Calculated properties

formula; space group; theory; result
LaY₃P₄; C2/m, monoclinic; r2SCAN+rVV10; atomic volume 24.0 Å^3/atom
CsPb₂FeO₆; Pm, monoclinic; r2SCAN+U; atomic volume 19.9 Å^3/atom
YOI; P4/nmm; HSE06+D3; "theoretical Eg (direct) 4.63 eV; mass density 5.73 g/cc; E_hull (compound itself excluded from the hull) -126 meV atom⁻¹"
Cs₃Co₂TaO₈; P3̄m1, trigonal; r2SCAN+U; formation energy from the elements -1.81 eV/atom